DFT results

When tetraisopropoxohafnium adsorbed on a full inhibitor layer of bis(dimethylamino)dimethylsilane (bound by SiMe2(NMe2)2 + H* → SiC4H12N* + C2H7N; 1.7 per nm²) on amorphous HfO2 with 6.7 OH per nm² (1.19 nm² cell) is calculated with transition-state theory on rev-vdW-DF2//r²SCAN+rVV10 (remark: not checked against measurements; crowded by its periodic images; one patch of a glass that a learned potential made; with estimated vibrations), the activation energy of non-dissociative desorption at 250 °C (Arrhenius) is 0.76 eV, the base-10 logarithm of the rate constant for desorption of the intact molecule in s⁻¹ at 150 °C is 10.7 and the base-10 logarithm of the rate constant for desorption of the intact molecule in s⁻¹ at 250 °C is 12.5.
When MoCl5 adsorbed on a full inhibitor layer of benzenethiol (bound by PhSH → C6H5S* + ½ H2; 2.8 per nm²) on clean TiN(100) surface (1.78 nm² cell) is calculated with transition-state theory on rev-vdW-DF2//r²SCAN+rVV10 (remark: not checked against measurements; with estimated vibrations), the activation energy of non-dissociative desorption at 400 °C (Arrhenius) is 2.37 eV, the base-10 logarithm of the rate constant for desorption of the intact molecule in s⁻¹ at 250 °C is -3.5, the base-10 logarithm of the rate constant for desorption of the intact molecule in s⁻¹ at 400 °C is 1.6 and the base-10 logarithm of the rate constant for desorption of the intact molecule in s⁻¹ at 550 °C is 4.8.
We ran transition-state theory on HSE06-D3(BJ)//r²SCAN+rVV10 on RuO4 adsorbed on α-cristobalite SiO2(101) (Si-H coverage 4.9 nm⁻²) (1.63 nm² cell) (remark: not checked against measurements; a lower, reacted state exists) and found that its activation energy of non-dissociative desorption at 250 °C (Arrhenius) is 0.27 eV, its base-10 logarithm of the rate constant for desorption of the intact molecule in s⁻¹ at 150 °C is 11.7, its base-10 logarithm of the rate constant for desorption of the intact molecule in s⁻¹ at 250 °C is 12.4, its base-10 logarithm of the rate constant for desorption of the intact molecule in s⁻¹ at 350 °C is 12.8 and its base-10 logarithm of the rate constant for desorption of the intact molecule in s⁻¹ at 450 °C is 13.1.
We ran transition-state theory on optB88-vdW//r²SCAN+rVV10 on MoOCl4 adsorbed on a full inhibitor layer of aniline (bound by aniline → C6H6N* + ½ H2; 2.7 per nm²), less one molecule per cell, on bare W(110) (1.48 nm² cell) (remark: not checked against measurements; with estimated vibrations) and found that its activation energy of non-dissociative desorption at 400 °C (Arrhenius) is 5.37 eV, its base-10 logarithm of the rate constant for desorption of the intact molecule in s⁻¹ at 250 °C is -33.9, its base-10 logarithm of the rate constant for desorption of the intact molecule in s⁻¹ at 400 °C is -22.3 and its base-10 logarithm of the rate constant for desorption of the intact molecule in s⁻¹ at 550 °C is -15.0.
When bis(hexafluoroacetylacetonato)copper adsorbed on Ru (0001), bare (1.57 nm² cell) is calculated with transition-state theory on r²SCAN+rVV10 (remark: crowded by its periodic images; the adsorbed molecule has a nearly broken bond), the activation energy of non-dissociative desorption at 250 °C (Arrhenius) is 5.60 eV, the base-10 logarithm of the Arrhenius A factor for non-dissociative desorption in s⁻¹ at 250 °C is 21.7, the base-10 logarithm of the rate constant for desorption of the intact molecule in s⁻¹ at 150 °C is -45.1, the base-10 logarithm of the rate constant for desorption of the intact molecule in s⁻¹ at 250 °C is -32.3, the base-10 logarithm of the rate constant for desorption of the intact molecule in s⁻¹ at 350 °C is -23.6 and the base-10 logarithm of the rate constant for desorption of the intact molecule in s⁻¹ at 450 °C is -17.4.
We ran transition-state theory on r²SCAN+rVV10 on bis(ethylcyclopentadienyl)ruthenium adsorbed on a full inhibitor layer of imidazole (bound by imidazole → C3H3N2* + ½ H2; 6.1 per nm²) on Cu (111), bare (1.48 nm² cell) (remark: not checked against measurements; with estimated vibrations) and found that its activation energy of non-dissociative desorption at 250 °C (Arrhenius) is 0.57 eV, its base-10 logarithm of the Arrhenius A factor for non-dissociative desorption in s⁻¹ at 250 °C is 18.2, its base-10 logarithm of the rate constant for desorption of the intact molecule in s⁻¹ at 150 °C is 11.4 and its base-10 logarithm of the rate constant for desorption of the intact molecule in s⁻¹ at 250 °C is 12.7.
When HfCl4 adsorbed on a full inhibitor layer of phenol (bound by phenol → C6H5O* + H*; 1.7 per nm²), less one molecule per cell, on amorphous Si3N4 with 4.3 NH2 and 4.3 NH per nm² (1.16 nm² cell) is calculated with transition-state theory on r²SCAN+rVV10 (remark: not checked against measurements; one patch of a glass that a learned potential made; the slab has a lower form; with estimated vibrations), the activation energy of non-dissociative desorption at 250 °C (Arrhenius) is 2.00 eV, the base-10 logarithm of the Arrhenius A factor for non-dissociative desorption in s⁻¹ at 250 °C is 18.8, the base-10 logarithm of the rate constant for desorption of the intact molecule in s⁻¹ at 150 °C is -5.1, the base-10 logarithm of the rate constant for desorption of the intact molecule in s⁻¹ at 250 °C is -0.5 and the base-10 logarithm of the rate constant for desorption of the intact molecule in s⁻¹ at 350 °C is 2.6.
When bis(acetylacetonato)dioxomolybdenum adsorbed on Si(100)-(2×1):H with one H per dimer atom (2.36 nm² cell) is calculated with transition-state theory on rev-vdW-DF2//r²SCAN+rVV10 (remark: not checked against measurements), the activation energy of non-dissociative desorption at 250 °C (Arrhenius) is 0.65 eV, the base-10 logarithm of the rate constant for desorption of the intact molecule in s⁻¹ at 150 °C is 10.0, the base-10 logarithm of the rate constant for desorption of the intact molecule in s⁻¹ at 250 °C is 11.5 and the base-10 logarithm of the rate constant for desorption of the intact molecule in s⁻¹ at 350 °C is 12.5.
We ran transition-state theory on rev-vdW-DF2//r²SCAN+rVV10 on HfCl4 adsorbed on a full inhibitor layer of butanethiol (bound by BuSH → C4H9S* + H*; 3.6 per nm²), less one molecule per cell, on clean CoSi2(111) surface with Si-Co-Si trilayer termination (1.10 nm² cell) (remark: not checked against measurements; with estimated vibrations) and found that its activation energy of non-dissociative desorption at 250 °C (Arrhenius) is 0.46 eV, its base-10 logarithm of the rate constant for desorption of the intact molecule in s⁻¹ at 150 °C is 11.0, its base-10 logarithm of the rate constant for desorption of the intact molecule in s⁻¹ at 250 °C is 12.1 and its base-10 logarithm of the rate constant for desorption of the intact molecule in s⁻¹ at 350 °C is 12.8.
When tricarbonyl(trimethylenemethane)ruthenium adsorbed on a full inhibitor layer of (dimethylamino)trimethylsilane (bound by SiMe3(NMe2) + H* → SiC3H9* + C2H7N; 2.8 per nm²), less one molecule per cell, on (0001) surface of wurtzite CoO bearing 5.7 bridging OH groups per square nanometre, representing cobalt native oxide (1.40 nm² cell) is calculated with transition-state theory on r²SCAN+rVV10 (remark: not checked against measurements; with estimated vibrations), the activation energy of non-dissociative desorption at 250 °C (Arrhenius) is 0.73 eV, the base-10 logarithm of the Arrhenius A factor for non-dissociative desorption in s⁻¹ at 250 °C is 17.6, the base-10 logarithm of the rate constant for desorption of the intact molecule in s⁻¹ at 150 °C is 8.9, the base-10 logarithm of the rate constant for desorption of the intact molecule in s⁻¹ at 250 °C is 10.6 and the base-10 logarithm of the rate constant for desorption of the intact molecule in s⁻¹ at 350 °C is 11.7.